CaPbTi2O5S [Amm2] was studied in SevenNet-0 (machine-learned potential) (remark: doubtful: the cell and its end members may not have kept one structure), where its energy of mixing from Pb2Ti2O5S and Ca2Ti2O5S in the Amm2 structure equals 8.219 meV/atom.